First-principles data

formula; case; theory; remark; result
amorphous HfO2 surface of 6.7 OH/nm² carrying the O-MoOF3* product of the MoOF4 step O-H* + MoOF4 → O-MoOF3* + HF; H2 adsorbed, supercell area of 1.19 nm²; transition-state theory on HSE06-D3(BJ)//r2SCAN+rVV10; "not checked against measurements; one patch of a glass that a learned potential made; the precursor's own reaction is doubtful"; "log10 of the rate constant for non-dissociative desorption in s⁻¹ at 150 °C 12.8; log10 of the rate constant for non-dissociative desorption in s⁻¹ at 250 °C 12.9; log10 of the rate constant for non-dissociative desorption in s⁻¹ at 350 °C 12.9; log10 of the rate constant for non-dissociative desorption in s⁻¹ at 450 °C 12.9"
amorphous SiO2 film surface with an areal OH density of 4.1/nm²; "tetrakis(dimethylamido)molybdenum adsorbed on a full inhibitor layer of bis(dimethylamino)dimethylsilane (bound by SiMe2(NMe2)2 + H* → SiC4H12N* + C2H7N; 2.1 per nm²), less one molecule per cell,, supercell area of 1.45 nm²"; transition-state theory on r2SCAN+rVV10; "not checked against measurements; one patch of a glass that a learned potential made; the reference layer relaxed to a lower form; the slab has a lower form; with estimated vibrations"; log10 of the rate constant for non-dissociative desorption in s⁻¹ at 150 °C 11.7
clean TiN(100) surface; "MoO2Cl2 adsorbed on a full inhibitor layer of p-toluidine (bound by toluidine → C7H8N* + ½ H2; 5.6 per nm²), supercell area of 1.78 nm²"; transition-state theory on r2SCAN+rVV10; "not checked against measurements; with estimated vibrations"; log10 of the rate constant for non-dissociative desorption in s⁻¹ at 250 °C 12.7